At the RPBE on r2SCAN geometries level, Ni migration by the vacancy mechanism in Mo2N (space group I41/amd) (on Mo's site, paired with a vacancy of Mo) (remark: not checked against measurements; the host's order may not be its lowest; the perfect host can distort, which makes this less sure; the ideal crystal is unstable in this method; a lower path may be missing; activation energies built on it missed their lab check) shows a migration energy along [100] of 2.44 eV, an upper bound on the barrier to 3D long-range migration, Em of 2.44 eV and an energy of the highest solute–vacancy exchange transition state above the lowest-energy solute–vacancy pair of 0.53 eV.

According to HSE, the (Pt_{Si} + Cᵢ) complex in silicon (charge +1, spin 1/2, about Cs symmetry, nucleus: Si with 1 C at 1.84 Å, 3 Si at 2.33 to 2.44 Å and 1 Pt at 2.68 Å, 1.84 Å from the atom with the most spin) has a N↑ − N↓ in the atom's Voronoi cell of 0.008 electrons, a s-orbital spin population in the atom's PAW sphere of -0.003 electrons, a p-orbital spin population in the atom's PAW sphere of -0.009 electrons and a d-projected spin magnetization within the atom's PAW sphere of 0.011 electrons.

According to PBEsol ΔSCF on r2SCAN+rVV10 geometries, an O atom (in CO; bonded to C) of the adsorbed product of the step Ru(dmbd)(CO)3 → Ru(dmbd)(CO)2* + CO* (dmbd = 2,3-dimethylbutadiene) on bare TiN(100) (coverage 0.86 per nm²) (remark: not checked against measurements; the product may have lower forms) has an O 1s binding energy shift vs. C-bonded O in gaseous Ru(dmbd)(CO)₃ after adding the work function of the surface without the adsorbate of -3.30 eV.

At the r²SCAN level, ZrO₂ in the polar orthorhombic Pca2_1 structure with Al replacing 3.12% and Sc replacing 3.12% of the cations, charge-balanced by vacancies on 1.56% of the O sites (unstressed, one Zr₃₀AlScO₆₃ SQS, uniform polarization inversion, SA-type oxygen displacement across the cation planes, Pbcm structure on the path) (remark: not checked against measurements) shows an energy barrier for polarization reversal of 128.7 meV per formula unit, a reaction energy of polarization switching, E_final − E_initial, without dopant rearrangement of 2.8 meV per formula unit and a spontaneous polarization Ps (half the switched charge along c) of 69.7 μC/cm².

According to rev-vdW-DF2, MoOI adsorbed on Si-terminated hexagonal MoSi2(10-11) has a d_Mo–O of the adsorbed species of 2.09 angstrom.

At the harmonic transition-state theory on RPBE//rev-vdW-DF2 level, the reaction RuCp2* → Ru(cyclo[CCHCHCHCH])(Cp)* + H* on Ru(0001) precovered with 3.8 NH per nm² (1.59 nm² surface supercell) (remark: any barrier to entering the layer is left out; may be too fast, as any rise to the separated fragments isn't counted) shows a log₁₀ of the reaction probability per gas-surface collision at 300 °C, without blocking by the layer of -12.9.

According to PBEsol on rescaled r2SCAN geometries (VASP), Tl solute atom at an In lattice site, coherent TB on (111), in cubic indium phosphide (space group F-43m, #216) (rotational twin, charge state 0) (remark: not checked against measurements) has a segregation energy at the site closest to the fault plane (negative = bound) of 0.000 eV.

According to PBEsol (partly with r2SCAN force constants) + T-matrix and Boltzmann transport, Ge on P's site in zinc-blende GaP (space group F-43m) (charge -1, no free-carrier scattering) (remark: the same calculation in r2SCAN missed its lab check on dopants that give free carriers; the defect's scattering is probably a little low) has a 300 K lattice thermal conductivity at a defect density of 1E17 cm-3 of 96.8 W m-1 K-1, a 300 K lattice thermal conductivity at a defect density of 1E18 cm-3 of 95.2 W m-1 K-1, a lattice thermal conductivity at 300 K for a defect concentration of 1 × 10¹⁹ cm⁻³ of 84.1 W m-1 K-1, a lattice thermal conductivity (LTC) with 1 × 10^20 defects/cm^3 at T = 300 K of 53.4 W m-1 K-1 and a κL at 300 K with 1 × 10²¹ defects/cm³ of 25.8 W m-1 K-1.

At the GGA-PBEsol level, N-substituted o-HfO₂ (Pca2₁, polar) with N on 3.12% of anion sites and compensating vacancies on 1.56% of O sites (stress-free Hf₃₂O₆₁N₂ cell, monodomain, 1 = long axis, 3 = polarization direction with fluorite as the nonpolar reference) (remark: not checked against measurements) shows a second-order elastic constant C11 of 393 GPa, a second-order elastic constant C22 of 394 GPa, a second-order elastic constant C33 of 398 GPa, a second-order elastic constant C23 of 134 GPa, a second-order elastic constant C13 of 122 GPa and a second-order elastic constant C12 of 154 GPa.

According to r²SCAN, an O atom (bonded to 2 In and 2 Ga; 2.64 Å from the defect) at an O vacancy (charge +2; the missing O was bonded to 3 In and 1 Ga; nearest metals Ga at 2.1 Å, In at 2.2 Å, In at 2.6 Å, In at 2.6 Å and Ga at 3.3 Å) in amorphous In-Ga oxide (In:Ga = 2:1) (remark: such values missed their lab check; a learned potential made the glass) has a ¹⁷O NMR quadrupolar coupling parameter C_Q of 2.01 MHz and an electric-field-gradient (EFG) asymmetry η of 0.49.

At the vdW-DF2 level, CO2 adsorbed on bare Cu(111) (coverage 1.14 per nm², intact) (remark: the same calculation in r2SCAN+rVV10 missed its lab check) shows an energy of adsorption, negative when adsorption is favorable of -0.15 eV.

According to LDA + Kubo-Greenwood on PBEsol geometries, random vacancies on the Ti sublattice of orthorhombic titanium monosilicide (space group Pnma, #62) (c = 3.1/100 per lattice site, or 6% relative to Ti sites only, static ions, directional average) (remark: not checked against measurements; may be somewhat high, as the method gives the perfect crystal a resistivity too; the host has few or slow carriers, so it may be off severalfold) has a residual (zero-temperature) resistivity of 149 uOhm cm and a ρ_res/c (c = defect concentration) of 48 μΩ cm per % of sites.

At the r2SCAN+rVV10 level, P21/c ZrO₂ with 6.25% of the cations replaced by Ce (epitaxial constraint: polar phase (001), biaxial strain -2%, orientation of lowest energy for this phase, 1 SQS, Zr₃₀Ce₂O₆₄) shows a density of 6.082 g cm⁻³ and an effective polar phonon frequency ω_eff of 359 cm^-1.

At the HISS level, a K_{Ga} center in gallium nitride (M_tot = 2 μ_B at q = 0, M_tot = 1 μ_B at q = -1) (remark: the spin is unsure; this method missed its lab check) shows a (0/-) level relative to the valence band maximum of 1.59 eV and a (0/-) level's depth below the conduction band minimum of 2.47 eV.

At the harmonic transition-state theory on optB88-vdW//rev-vdW-DF2 level, the surface reaction Zn(C₂H₅)(ads) + H(ads) → Zn(ads) + C₂H₆(ads) on Mo(110) (remark: the same calculation in rev-vdW-DF2 missed its lab check on barriers; only an estimate, as no saddle converged) shows a log10 of the forward rate constant in s⁻¹ at 200 °C, per site at unit coverages of 0.6, a log10 of the forward rate constant in s⁻¹ at 300 °C, per site at unit coverages of 2.6, a log10 of the forward rate constant in s⁻¹ at 400 °C, per site at unit coverages of 3.9 and a 300 °C reverse rate constant per site at unit coverages, log10(k/s⁻¹) of 2.0.

At the HSE level, a Cu_{Zn} center in zinc oxide (charge 0, spin 1/2, about Cs symmetry, nucleus: Zn with 4 O at 1.97 to 1.98 Å, 3.22 Å from the atom with the most spin, mean of 2 alike) (remark: its structure isn't quite that of the measured centre; the isotropic part lacks core polarization) shows a ⁶⁷Zn isotropic hyperfine interaction A_iso of 0.63 MHz and a ⁶⁷Zn anisotropic hyperfine constant b (A∥ = a + 2b) of 0.33 MHz.

At the transition-state theory on r2SCAN+rVV10 level, the ligand transfer F* + Si(CH3)4 → CH3* + SiF(CH3)3, which hands CH3 to a top Sc atom (originally bonded to 5 F) on fivefold site on the (100) surface of ScF₃ (surface unit cell of 1.62 nm²) (remark: this method missed its lab check on barriers; the products lie above the transition state) shows a log10 of the surface reaction rate constant in s⁻¹ at 150 °C, from the adsorbed state of -8.8, a log10 of the surface reaction rate constant in s⁻¹ at 250 °C, from the adsorbed state of -4.8 and a log10 of the surface reaction rate constant in s⁻¹ at 350 °C, from the adsorbed state of -2.0.

According to CCSD(T)//ωB97X-D3(BJ), the gas-phase dissociation SeEt2 → SeEt + C2H5 (remark: not checked against measurements) has a BDE(0 K) of 2.62 eV.

At the RPBE//rev-vdW-DF2 level, Al(CH₃CH(CH₂)CH₃)I/Al₃Ti(110) (Al termination) (remark: the same calculation in rev-vdW-DF2 missed its lab check; some starts fell apart, so it may be short-lived) shows a ΔEf [Al(s), CH₄(g), HI(g), H₂(g) reference] of 1.50 eV.

At the r2SCAN + a Boltzmann size-effect model level, hexagonal Laves phase ScOs₂ ((0001) single crystal, in-plane transport perpendicular to [11-20], fully diffuse surface scattering (p = 0)) (remark: not checked against measurements; its bulk resistivity comes from a calculation that missed its lab check; the mean free path is too short for Boltzmann transport to be reliable) shows a ρ_film (5 nm, 295 K) of 119 uOhm cm, a ρ_film (10 nm, 295 K) of 112 uOhm cm and a ρ_film (20 nm, 295 K) of 108 uOhm cm.

At the r2SCAN on r2SCAN+rVV10 geometries level, 2H-WS₂ (space group P63/mmc) with As replacing 1% of the S atoms (3.7×10²⁰ cm⁻³) (non-SOC calculation, bulk layered phase, ordered array of charge-neutral dopants, undoped lattice constants from r2SCAN+rVV10) (remark: the same calculation in HSE06 missed its lab check) shows a hole optical mass of 0.732 mₑ and an unscreened free-carrier plasma energy of 0.832 eV.

According to HSE06 on r2SCAN+rVV10 geometries, HfO₂ (Pca2₁) doped with Ti at 6.25% of the cation sublattice (zero stress, one Hf₃₀Ti₂O₆₄ SQS supercell, coherent switching path through the t-phase) has a calculated electronic band gap (at the transition state) of 4.92 eV.

According to r²SCAN, an O atom (bonded to 1 In, 2 Ga and 1 Zn; to 1 In and 2 Zn without the defect; 2.57 Å from the defect) at interstitial H (charge -1; as H on metal; nearest metals Zn at 1.6 Å, In at 2.0 Å, In at 3.3 Å, Ga at 3.4 Å and In at 3.6 Å) in amorphous 2:2:1 indium-gallium-zinc oxide (remark: such values missed their lab check; a learned potential made the glass; usually not the lowest form at this charge; includes a lasting rearrangement of the glass) has a ¹⁷O NMR quadrupolar coupling parameter C_Q of -3.04 MHz and an electric-field-gradient (EFG) asymmetry η of 0.85.

According to PBE0-D3(BJ)//ωB97X-D3(BJ), gaseous Co(allyl)(CO) (name: (allyl)(carbonyl)cobalt) (remark: not checked against measurements; not a one-electron transition, so may not be a spectrum's first strong band) has a negative-ion vertical detachment energy of 1.48 eV.

According to r²SCAN, a Zn atom (with a share of the trapped electrons; neighbours O at 1.98, 2.04 and 2.07 Å; nearest metal Zn at 2.60 Å; 1.79 Å from the defect) at an O vacancy (charge 0; the missing O was bonded to 1 In and 3 Zn; nearest metals Zn at 1.8 Å, Zn at 1.8 Å, Zn at 1.8 Å, In at 2.2 Å and Zn at 3.1 Å) in amorphous In-Zn oxide (In:Zn = 1:3) (remark: not checked against measurements; a learned potential made the glass; includes a lasting rearrangement of the glass; with the core hole its sign may differ) has an initial-state Zn 1s core-level shift (CLS) from the mean Zn binding energy in the defect-free film of 0.89 eV and an initial-state chemical shift of the Zn 1s XPS binding energy from the same atom's defect-free value of 0.72 eV.

At the ωB97X-D3(BJ) level, gaseous SiClBrI2⁻ (doublet, anion of: bromochlorodiiodosilane) shows an internuclear separation R(Si–Cl) of 2.100 angstrom, an internuclear separation R(Si–Br) of 2.276 angstrom, a Si(center)–I(ligand) distance of 2.644 angstrom, a Br–Si–Cl angle of 102 deg, a Br–Si–I angle of 101 deg and a Cl–Si–I angle of 100 deg.

According to HSE06 on r2SCAN+rVV10 geometries, antipolar orthorhombic (Pbca) HfO2 with Mg on 3.12% of the cation sites and compensating vacancies on 1.56% of the O sites (clamped to the polar phase's (111) plane at +2% biaxial strain, in its own lowest orientation, one quasi-random Hf31MgO63 cell) (remark: not checked against measurements) has a film energy relative to the polar orthorhombic phase (Pca2_1) film of 0.3 meV per formula unit.

According to ωB97X-D3(BJ), the reactant complex of the gas-phase abstraction MoH2Cp2 + OH → MoHCp2 + H2O (multiplicity = 2) has a S − S(separated reactants) at 298 K and 1 bar of -116.1 J/(mol K), a molybdenum–oxygen interatomic distance for the additional bond joining the reactants of 2.01 angstrom, a MBO(Mo–O) for the additional bond between reactants 1 and 2 of 0.96, a Σq_Hirshfeld (atoms of reactant 1) of 0.29 e and a summed atomic spin populations Σρ_spin of the reactant 1 fragment of 0.99.

According to ωB97M-V//ωB97X-D3(BJ), the unimolecular decomposition of the free OsO₃ cation to O + OsO₂⁺ (remark: not checked against measurements; spin-contaminated) has a reaction energy for dissociation at 0 K of 4.60 eV.

According to ωB97X-D3(BJ), the entrance-channel complex of the protolysis AlF₃(g) + CH₃CH(CH₃)OH(g) → Al(CH₃CH(CH₃)O)F₂(g) + HF(g) (S = 0) has a S − S(separated reactants) at 298 K and 1 bar of -162.6 J/(mol K) and a Σq_Hirshfeld (atoms of reactant 1) of -0.37 e.

At the RPBE//r2SCAN+rVV10 level, the etch step *HfF4 + HCl(g) → *HfF4-Cl + H (on 1 O) (HCl splitting its H-Cl bond) on F-covered amorphous HfO₂ (6.7 F atoms/nm²) (reactant-state bonds at one Hf centre: r(Hf–O) = 1.96/2.03/2.03 Å, r(Hf–F) = 2.16/2.18/2.25/2.43 Å, cell area = 1.19 nm²) (remark: not checked against measurements; one patch of a glass that a learned potential made; one site of one small amorphous model; other bonds change too; the product isn't quite the equation's; the surface is metastable, as it has a lower form) shows an energy of reaction, separated reactants to product of -0.50 eV.

At the harmonic transition-state theory on rev-vdW-DF2 level, the reaction cyclo[CCCHCHCH]* → CHCHCHCC* on Ni/Si-terminated NiSi(111) (remark: this method missed its lab check on barriers; the surface itself rearranges) shows a log10 of the forward rate constant in s⁻¹ at 200 °C of -9.4, a log10 of the forward rate constant in s⁻¹ at 300 °C of -5.5, a log10 of the forward rate constant in s⁻¹ at 400 °C of -2.7 and a log₁₀ of the backward rate constant kb (s⁻¹) at 300 °C of 0.6.